- K2NaLiAg4I8 (space group P222): LDA (remark: doubtful: it includes the strain energy of another functional's geometry) energy of mixing from KLiAg2I4 and KNaAg2I4 in the I222 structure 5.485 meV/atom